First-principles data

crystal  symmetry  method  result
TlScIn2F6  R-3, no. 148  r2SCAN meta-GGA  electrons per atom (filled shells, Tl 6s) 1.8; band centre from the valence band top (filled shells, Tl 6s) -3.42 eV; electrons per atom (filled shells, Tl 6p) 0.6; band centre from the valence band top (filled shells, Tl 6p) -2.93 eV; electrons per atom (filled shells, Sc 3d) 1.0; band centre from the valence band top (filled shells, Sc 3d) -4.99 eV
NaBeInF4  P21/m  r2SCAN+rVV10  electrons per atom (filled shells, In 5s) 1.7; band centre from the valence band top (filled shells, In 5s) -1.60 eV; electrons per atom (filled shells, In 5p) 0.6; band centre from the valence band top (filled shells, In 5p) -3.59 eV; electrons per atom (filled shells, F 2p) 5.6; band centre from the valence band top (filled shells, F 2p) -4.69 eV
Re2NS2Cl11  C2/c, no. 15  r2SCAN+rVV10  electrons per atom (filled shells, Re 5d) 5.0; band centre from the valence band top (filled shells, Re 5d) -3.26 eV; electrons per atom (filled shells, N 2p) 3.2; band centre from the valence band top (filled shells, N 2p) -5.35 eV; electrons per atom (filled shells, S 3p) 3.0; band centre from the valence band top (filled shells, S 3p) -5.20 eV
KNp3O9  P1, no. 1  r2SCAN+U  electrons per atom (filled shells, K 3p) 6.0; band centre from the valence band top (filled shells, K 3p) -13.12 eV; electrons per atom (filled shells, Np 6d) 1.6; band centre from the valence band top (filled shells, Np 6d) -3.91 eV; electrons per atom (filled shells, Np 5f) 3.6; band centre from the valence band top (filled shells, Np 5f) -2.06 eV
Zr5Au4In  P4/mmm, no. 123  r2SCAN meta-GGA  electrons per atom (filled shells, Zr 4d) 3.1; band centre from the Fermi level (filled shells, Zr 4d) -2.00 eV; electrons per atom (filled shells, Au 5d) 9.5; band centre from the Fermi level (filled shells, Au 5d) -5.16 eV; electrons per atom (filled shells, In 5s) 1.1; band centre from the Fermi level (filled shells, In 5s) -6.13 eV
BaAg2TiF8  P2/m, no. 10  r2SCAN meta-GGA  electrons per atom (filled shells, F 2p) 5.6; band centre from the valence band top (filled shells, F 2p) -4.17 eV
SrHfN2  P4/nmm, no. 129  r2SCAN meta-GGA  electrons per atom (filled shells, Hf 5d) 2.2; band centre from the valence band top (filled shells, Hf 5d) -2.88 eV; electrons per atom (filled shells, N 2p) 4.4; band centre from the valence band top (filled shells, N 2p) -1.91 eV
AlSnS2  P3m1, no. 156  r2SCAN+rVV10  electrons per atom (filled shells, Al 3p) 1.7; electrons per atom (filled shells, Sn 5s) 1.7; band centre from the Fermi level (filled shells, Sn 5s) -6.09 eV; electrons per atom (filled shells, Sn 5p) 1.9; band centre from the Fermi level (filled shells, Sn 5p) -2.96 eV; electrons per atom (filled shells, S 3p) 4.7
CuP4S3I  Cmce, no. 64  r2SCAN+rVV10  electrons per atom (filled shells, Cu 3d) 9.7; band centre from the valence band top (filled shells, Cu 3d) -2.07 eV; electrons per atom (filled shells, P 3p) 3.2; electrons per atom (filled shells, S 3p) 4.3; electrons per atom (filled shells, I 5p) 5.5; band centre from the valence band top (filled shells, I 5p) -2.02 eV
Zr5C4  R-3m, no. 166  r2SCAN meta-GGA  electrons per atom (filled shells, Zr 4d) 2.8; electrons per atom (filled shells, C 2p) 3.3; band centre from the Fermi level (filled shells, C 2p) -3.03 eV
C17H12ClNO  P-1, no. 2  r2SCAN+rVV10  electrons per atom (filled shells, N 2p) 3.7; band centre from the valence band top (filled shells, N 2p) -6.06 eV; electrons per atom (filled shells, Cl 3p) 5.1; band centre from the valence band top (filled shells, Cl 3p) -3.48 eV
RhSnBi  F-43m  r2SCAN meta-GGA  electrons per atom (filled shells, Bi 6s) 1.7; band centre from the Fermi level (filled shells, Bi 6s) -11.38 eV; electrons per atom (filled shells, Bi 6p) 3.0; band centre from the Fermi level (filled shells, Bi 6p) -3.77 eV
CsLiSO3·2H2O  Cm, no. 8  r2SCAN meta-GGA  electrons per atom (filled shells, Cs 5p) 6.0; band centre from the valence band top (filled shells, Cs 5p) -7.20 eV; electrons per atom (filled shells, H 1s) 0.4; band centre from the valence band top (filled shells, H 1s) -7.74 eV; electrons per atom (filled shells, S 3p) 2.1; band centre from the valence band top (filled shells, S 3p) -5.06 eV
CaPt(PO4)2  P-3  r2SCAN meta-GGA  electrons per atom (filled shells, Pt 5d) 7.6; band centre from the valence band top (filled shells, Pt 5d) -3.41 eV; electrons per atom (filled shells, P 3p) 1.1; band centre from the valence band top (filled shells, P 3p) -5.45 eV; electrons per atom (filled shells, O 2p) 5.0; band centre from the valence band top (filled shells, O 2p) -3.31 eV
NbSnBi  Fddd, no. 70  r2SCAN meta-GGA  electrons per atom (filled shells, Nb 4d) 4.4; band centre from the Fermi level (filled shells, Nb 4d) -2.36 eV; electrons per atom (filled shells, Sn 5s) 1.4; band centre from the Fermi level (filled shells, Sn 5s) -7.57 eV; electrons per atom (filled shells, Sn 5p) 2.5; band centre from the Fermi level (filled shells, Sn 5p) -3.01 eV
C7H4FO5PZn2  P21/c  r2SCAN+rVV10  electrons per atom (filled shells, Zn 3d) 9.9; band centre from the valence band top (filled shells, Zn 3d) -4.08 eV; electrons per atom (filled shells, H 1s) 0.7; band centre from the valence band top (filled shells, H 1s) -4.92 eV; electrons per atom (filled shells, C 2p) 2.7; band centre from the valence band top (filled shells, C 2p) -4.00 eV
BH3Se  Pmc21  r2SCAN+rVV10  electrons per atom (filled shells, B 2p) 2.5; band centre from the valence band top (filled shells, B 2p) -2.48 eV; electrons per atom (filled shells, H 1s) 0.9; band centre from the valence band top (filled shells, H 1s) -3.46 eV; electrons per atom (filled shells, Se 4p) 4.0; band centre from the valence band top (filled shells, Se 4p) -2.53 eV
Ba2AgTeO6  Fm-3m, no. 225  r2SCAN meta-GGA  electrons per atom (filled shells, Ag 4d) 9.4; band centre from the Fermi level (filled shells, Ag 4d) -2.97 eV; electrons per atom (filled shells, Ba 5p) 5.9; band centre from the Fermi level (filled shells, Ba 5p) -10.93 eV; electrons per atom (filled shells, Te 5s) 0.7; band centre from the Fermi level (filled shells, Te 5s) -9.55 eV
K2TlCd2F7  I4/mmm, no. 139  r2SCAN meta-GGA  electrons per atom (filled shells, Cd 4d) 9.9; band centre from the valence band top (filled shells, Cd 4d) -5.09 eV; electrons per atom (filled shells, F 2p) 5.8; band centre from the valence band top (filled shells, F 2p) -1.88 eV
Li3NpV2S6  C2/m, no. 12  r2SCAN meta-GGA  electrons per atom (filled shells, Np 6d) 2.4; electrons per atom (filled shells, Np 5f) 4.0; band centre from the valence band top (filled shells, Np 5f) -0.86 eV; electrons per atom (filled shells, V 3d) 3.6; band centre from the valence band top (filled shells, V 3d) -1.46 eV; electrons per atom (filled shells, S 3p) 4.8
YSc2Pd4In  R-3m  r2SCAN meta-GGA  electrons per atom (filled shells, Y 4d) 2.1; band centre from the Fermi level (filled shells, Y 4d) -2.71 eV; electrons per atom (filled shells, Sc 3d) 1.7; band centre from the Fermi level (filled shells, Sc 3d) -2.32 eV; electrons per atom (filled shells, Pd 4d) 9.3; band centre from the Fermi level (filled shells, Pd 4d) -3.46 eV
Nd2Te4O11  C2/c, no. 15  r2SCAN meta-GGA  electrons per atom (filled shells, O 2p) 5.0; band centre from the valence band top (filled shells, O 2p) -2.47 eV
Dy(SeO3)Cl  Pnma, no. 62  r2SCAN meta-GGA  electrons per atom (filled shells, O 2p) 4.9; band centre from the valence band top (filled shells, O 2p) -2.39 eV
PtIn6Ge2O9  Fm-3m, no. 225  r2SCAN meta-GGA  electrons per atom (filled shells, Pt 5d) 8.9; band centre from the valence band top (filled shells, Pt 5d) -2.33 eV; electrons per atom (filled shells, In 5s) 0.9; band centre from the valence band top (filled shells, In 5s) -3.97 eV; electrons per atom (filled shells, In 5p) 1.1; band centre from the valence band top (filled shells, In 5p) -3.14 eV